DFT results

## RbTbSe₂ (R3̄m)
r2SCAN+rVV10 and r2SCAN results
strongest infrared line: 125 cm-1
strongest infrared line's intensity: 607 km/mol
total infrared intensity: 749 km/mol
highest polar longitudinal frequency: 202 cm-1

## CuMg₂GaSe₄ (I4̄2m)
r²SCAN results
strongest infrared line: 282 cm-1
strongest infrared line's intensity: 655 km/mol
total infrared intensity: 1772 km/mol
highest polar longitudinal frequency: 342 cm-1

## Sr(BH₄)₂ (Pbcn)
r²SCAN results
strongest infrared line: 2391 cm-1
strongest infrared line's intensity: 649 km/mol
total infrared intensity: 3565 km/mol
highest polar longitudinal frequency: 2450 cm-1

## K₂AlF₅ (P4/mmm)
r²SCAN results
strongest infrared line: 638 cm-1
strongest infrared line's intensity: 699 km/mol
total infrared intensity: 1780 km/mol
highest polar longitudinal frequency: 702 cm-1

## CaLaMnCrO₆ (Pc)
r2SCAN+U and HSE06 results
strongest infrared line: 553 cm-1
strongest infrared line's intensity: 1495 km/mol
total infrared intensity: 12804 km/mol
highest polar longitudinal frequency: 759 cm-1

## Ba₃TmRu₂O₉ (P6₃/mmc)
r2SCAN and HSE06 results
strongest infrared line: 602 cm-1
strongest infrared line's intensity: 4025 km/mol
total infrared intensity: 16434 km/mol
highest polar longitudinal frequency: 730 cm-1

## CsCuC₂ (P4₂/mmc)
r²SCAN results
strongest infrared line: 296 cm-1
strongest infrared line's intensity: 80.2 km/mol
total infrared intensity: 227 km/mol
highest polar longitudinal frequency: 663 cm-1

## SrCuSbOSe2 (P21/m)
r²SCAN results
strongest infrared line: 592 cm-1
strongest infrared line's intensity: 800 km/mol
total infrared intensity: 3144 km/mol
highest polar longitudinal frequency: 639 cm-1

## LaMg₂H₇ (P4₁2₁2)
r²SCAN results
strongest infrared line: 694 cm-1
strongest infrared line's intensity: 4466 km/mol
total infrared intensity: 25654 km/mol
highest polar longitudinal frequency: 1324 cm-1

## NaMo₆Cl₁₃ (P1̄)
r2SCAN+U+rVV10 and r2SCAN+U results
strongest infrared line: 328 cm-1
strongest infrared line's intensity: 281 km/mol
total infrared intensity: 2179 km/mol
highest polar longitudinal frequency: 382 cm-1

## AgAlCr₄S₈ (F4̄3m)
r2SCAN and PBEsol+U results
strongest infrared line: 397 cm-1
strongest infrared line's intensity: 1983 km/mol
total infrared intensity: 4216 km/mol
highest polar longitudinal frequency: 419 cm-1

## Sr₃CaNi₂W₂O₁₂ (P1)
r2SCAN+U and HSE06 results
strongest infrared line: 621 cm-1
strongest infrared line's intensity: 2472 km/mol
total infrared intensity: 20206 km/mol
highest polar longitudinal frequency: 843 cm-1

## Sn₂(PO₄)Cl (Ama2)
r²SCAN results
strongest infrared line: 921 cm-1
strongest infrared line's intensity: 1211 km/mol
total infrared intensity: 7175 km/mol
highest polar longitudinal frequency: 1117 cm-1

## BaIn₂As₂ (P2/m)
r2SCAN+rVV10 and r2SCAN results
strongest infrared line: 172 cm-1
strongest infrared line's intensity: 189 km/mol
total infrared intensity: 1271 km/mol
highest polar longitudinal frequency: 215 cm-1

## sulvanite Cu3VS4 (P-43m)
r²SCAN results
strongest infrared line: 451 cm-1
strongest infrared line's intensity: 472 km/mol
total infrared intensity: 526 km/mol
highest polar longitudinal frequency: 459 cm-1

## CdZn₃S₄ (P4̄3m)
r²SCAN results
strongest infrared line: 259 cm-1
strongest infrared line's intensity: 2184 km/mol
total infrared intensity: 2204 km/mol
highest polar longitudinal frequency: 329 cm-1

## meyerhofferite (CaB₃O₃(OH)₅·H₂O)
r2SCAN+rVV10 and r2SCAN results
strongest infrared line: 3483 cm-1
strongest infrared line's intensity: 3287 km/mol
total infrared intensity: 18513 km/mol
highest polar longitudinal frequency: 3749 cm-1

## rhombohedral FeF3 (R-3c)
r2SCAN+U and HSE06 results
strongest infrared line: 505 cm-1
strongest infrared line's intensity: 741 km/mol
total infrared intensity: 1819 km/mol
highest polar longitudinal frequency: 673 cm-1

## Lu₂Ti₂O₇ (C2/m)
r²SCAN results
strongest infrared line: 621 cm-1
strongest infrared line's intensity: 2958 km/mol
total infrared intensity: 13551 km/mol
highest polar longitudinal frequency: 947 cm-1

## AgMgInSe₃ (Cm)
r2SCAN+rVV10 and r2SCAN results
strongest infrared line: 301 cm-1
strongest infrared line's intensity: 239 km/mol
total infrared intensity: 1146 km/mol
highest polar longitudinal frequency: 323 cm-1

## Ca₂RhNbO₆ (P2₁/c)
r²SCAN results
strongest infrared line: 553 cm-1
strongest infrared line's intensity: 2346 km/mol
total infrared intensity: 14061 km/mol
highest polar longitudinal frequency: 742 cm-1

## Al₂TeS₄ (I4/m)
r²SCAN results
strongest infrared line: 417 cm-1
strongest infrared line's intensity: 1874 km/mol
total infrared intensity: 4324 km/mol
highest polar longitudinal frequency: 501 cm-1

## La5InS8 (I-4)
r²SCAN results
strongest infrared line: 182 cm-1
strongest infrared line's intensity: 2451 km/mol
total infrared intensity: 8571 km/mol
highest polar longitudinal frequency: 296 cm-1

## Rb₂FeF₅ (Pnma)
r2SCAN+U and HSE06 results
strongest infrared line: 470 cm-1
strongest infrared line's intensity: 330 km/mol
total infrared intensity: 1817 km/mol
highest polar longitudinal frequency: 568 cm-1